Simulation summary

Compound; Space group; Functional; ΔEf [eV per atom]
Sc₂GaAl₃N₆; C2/m, No. 12; DFT (PBE); -1.10